Calculated properties

| Crystal | Symmetry | Case | Theory | Remark | Result |
|---|---|---|---|---|---|
| VCuAu2 | I-4m2, no. 119 | - | PBEsol+DMFT | not the ground state | maximum long-time d-shell magnetic moment in the paramagnetic phase 2.916 Bohr magnetons; maximum equal-time d-shell moment 3.196 Bohr magnetons |
| Ti2W | I4/mmm, no. 139 | - | PBEsol | - | bulk modulus B 152 GPa |
| Sc2MgO4 | R3m, no. 160 | - | r²SCAN | - | CBM effective mass 0.81 m_0 |
| ordered LiIn0.5Ga0.5S2 | I-4, no. 82 | - | HLE17 | - | CBM effective mass 0.59 m_0 |
| ZnCo3Al2 | P4/mmm, no. 123 | - | HISS | - | calculated energy band gap 0.00 eV |
| MgIn2GeN4 | I-42m | - | vdW-DF2 | - | CBM effective mass 0.08 m_0 |
| LaCu2InO4 | P-3m1 | +3% biaxial strain in the (0001) plane | HSE06 | - | calculated direct gap Eg,dir 2.030 eV; E_strain 14.68 meV/atom; average in-plane normal stress (+ tensile, − compressive) 4.737 GPa |
| Ca3SbBr3 | Pm-3m, no. 221 | - | PBEsol | - | bulk modulus B 33 GPa |
| ZrNiAuAl | P-3m1, no. 164 | - | PBEsol | - | softest optical mode frequency at q = 0 (negative if unstable) 92.23 cm^-1; ρab (phonon-limited, 300 K) 28.76 uOhm cm; c-axis resistivity due to electron-phonon scattering at 300 K 75.30 uOhm cm; total EPC strength λ 0.297; electronic mean free path at T = 300 K 6.165 nm |
| Na2H6PtO6 | P-3 | - | r²SCAN | doubtful: it includes the strain energy of another functional's geometry | formation energy -1.21 eV/atom |
| ordered RbZnP0.5As0.5 | P-6m2, no. 187 | - | PBEsol | - | volume per atom 26.6 A^3/atom |
| Zn3S2Se | Cmc21, no. 36 | - | PBEsol | - | calculated energy band gap 1.85 eV |